harmonic transition-state theory on r2SCAN+rVV10//rev-vdW-DF2 predicts that the reaction CH2CHCH* → CHCHCH* + H* on Mo(110) (remark: the same calculation in rev-vdW-DF2 missed its lab check on barriers) has a log10 k$_{f}$(200 °C) in s⁻¹ of 10.2, a log10 k$_{f}$(300 °C) in s⁻¹ of 10.7, a log10 k$_{f}$(400 °C) in s⁻¹ of 11.1 and a log10 of the site-normalized backward rate constant in s⁻¹ at unit coverages, 300 °C of 4.8.

harmonic transition-state theory on optB88-vdW//rev-vdW-DF2 predicts that the reaction HI* + O* → OH* + I* on Ru(0001) precovered with 11.8 O per nm² (1.02 nm² cell) (remark: the same calculation in rev-vdW-DF2 missed its lab check on clean surfaces' barriers) has a log10 of the forward rate constant in site⁻¹ s⁻¹ at 200 °C and unit coverages of 9.2, a log10 of the forward rate constant in site⁻¹ s⁻¹ at 300 °C and unit coverages of 9.8, a log10 of the forward rate constant in site⁻¹ s⁻¹ at 400 °C and unit coverages of 10.2 and a log10 of the site-normalized backward rate constant in s⁻¹ at unit coverages, 300 °C of 1.2.

harmonic transition-state theory on rev-vdW-DF2 gives the elementary step Ir(CH$_{2}$CCH$_{2}$)* → Ir* + CH$_{2}$CCH$_{2}$* on the Si termination of IrSi(011) (cell with b < a < c) (remark: this method missed its lab check on barriers; DFT didn't follow the whole path) a log10 k$_{f}$(200 °C) in s⁻¹ of 1.4, a log10 k$_{f}$(300 °C) in s⁻¹ of 3.4, a log10 k$_{f}$(400 °C) in s⁻¹ of 4.8 and a log10 of the site-normalized backward rate constant in s⁻¹ at unit coverages, 300 °C of 8.7.

harmonic transition-state theory on optB88-vdW//rev-vdW-DF2 predicts that the H-transfer step from adsorbed CH$_{2}$C(N)CH$_{2}$O to the Cu(111) surface, CH$_{2}$C(N)CH$_{2}$O* → CH$_{2}$C(N)CHO* + H* (remark: the same calculation in rev-vdW-DF2 missed its lab check on barriers) has a log10 k$_{f}$(200 °C) in s⁻¹ of 4.1, a log10 k$_{f}$(300 °C) in s⁻¹ of 5.7, a log10 k$_{f}$(400 °C) in s⁻¹ of 6.8 and a log10 of the site-normalized backward rate constant in s⁻¹ at unit coverages, 300 °C of 4.1.

harmonic transition-state theory on optB88-vdW//rev-vdW-DF2 gives the reaction Al(iPr-amd)Cl2* → Al(iPr-amd)Cl* + Cl* on Al/Ni-terminated NiAl(110) (iPr-amd: N,N'-diisopropylacetamidinate) (remark: the same calculation in rev-vdW-DF2 missed its lab check on barriers) a log10 k$_{f}$(200 °C) in s⁻¹ of 11.8, a log10 k$_{f}$(300 °C) in s⁻¹ of 12.0, a log10 k$_{f}$(400 °C) in s⁻¹ of 12.2, a log10 of the site-normalized backward rate constant in s⁻¹ at unit coverages, 300 °C of 10.8 and a log10 of the fraction of gas-phase collisions with the surface that lead to reaction at 300 °C of 0.0.

harmonic transition-state theory on rev-vdW-DF2 predicts that the reaction SiClI3* → SiI3* + Cl* on Si-terminated NbSi2(10-12) (remark: this method missed its lab check on barriers; the path may rise further; only an estimate, as no saddle converged) has a log10 k$_{f}$(200 °C) in s⁻¹ of 11.1, a log10 k$_{f}$(300 °C) in s⁻¹ of 11.4, a log10 k$_{f}$(400 °C) in s⁻¹ of 11.5, a log10 of the site-normalized backward rate constant in s⁻¹ at unit coverages, 300 °C of -1.3 and a log10 of the fraction of gas-phase collisions with the surface that lead to reaction at 300 °C of 0.0.

harmonic transition-state theory on rev-vdW-DF2 predicts that the decomposition of the ZnF adsorbate to Zn and F adatoms on rhodium (111) (remark: this method missed its lab check on barriers) has a log10 k$_{f}$(200 °C) in s⁻¹ of 5.0, a log10 k$_{f}$(300 °C) in s⁻¹ of 6.2, a log10 k$_{f}$(400 °C) in s⁻¹ of 7.1 and a log10 of the site-normalized backward rate constant in s⁻¹ at unit coverages, 300 °C of 11.9.

harmonic transition-state theory on optB88-vdW//rev-vdW-DF2 gives SiCl$_{2}$I$_{2}$* dissociation into SiCl$_{2}$I* and I* on the Si-terminated C49-TiSi$_{2}$(021) surface (a < c < b) (remark: the same calculation in rev-vdW-DF2 missed its lab check on barriers) a log10 k$_{f}$(200 °C) in s⁻¹ of 12.4, a log10 k$_{f}$(300 °C) in s⁻¹ of 12.4, a log10 k$_{f}$(400 °C) in s⁻¹ of 12.4 and a log10 of the fraction of gas-phase collisions with the surface that lead to reaction at 300 °C of 0.0.

harmonic transition-state theory on RPBE//rev-vdW-DF2 gives SiBrCH$_{3}$* → CH$_{3}$* + SiBr* on Si-terminated tetragonal MoSi$_{2}$(112) (remark: the surface itself rearranges) a log10 k$_{f}$(200 °C) in s⁻¹ of -0.4, a log10 k$_{f}$(300 °C) in s⁻¹ of 1.9, a log10 k$_{f}$(400 °C) in s⁻¹ of 3.5 and a log10 of the site-normalized backward rate constant in s⁻¹ at unit coverages, 300 °C of -0.6.

harmonic transition-state theory on r2SCAN+rVV10//rev-vdW-DF2 gives the reaction (MeCp)* + O* → cyclo[C(CH2)CHCHCHCH]* + OH* on Ir(211) (remark: the same calculation in rev-vdW-DF2 missed its lab check on barriers) a log10 of the forward rate constant in site⁻¹ s⁻¹ at 200 °C and unit coverages of -1.3, a log10 of the forward rate constant in site⁻¹ s⁻¹ at 300 °C and unit coverages of 1.2, a log10 of the forward rate constant in site⁻¹ s⁻¹ at 400 °C and unit coverages of 2.9 and a log10 of the site-normalized backward rate constant in s⁻¹ at unit coverages, 300 °C of -1.6.

harmonic transition-state theory on rev-vdW-DF2 gives the reaction MoO(NH)(OH)* → MoO(H2O)N* on Mo/N-terminated β-Mo2N(001) (remark: this method missed its lab check on barriers) a log10 k$_{f}$(200 °C) in s⁻¹ of -2.8, a log10 k$_{f}$(300 °C) in s⁻¹ of 0.1, a log10 k$_{f}$(400 °C) in s⁻¹ of 2.1 and a log10 of the reverse rate constant in s⁻¹ at 300 °C of 7.9.

harmonic transition-state theory on r2SCAN+rVV10//rev-vdW-DF2 gives the reaction Ti(NH3)F4* → TiF4* + NH3* on N/Ti-terminated TiN(100) (remark: the same calculation in rev-vdW-DF2 missed its lab check on barriers) a log10 k$_{f}$(200 °C) in s⁻¹ of -0.9, a log10 k$_{f}$(300 °C) in s⁻¹ of 1.5 and a log10 k$_{f}$(400 °C) in s⁻¹ of 3.2.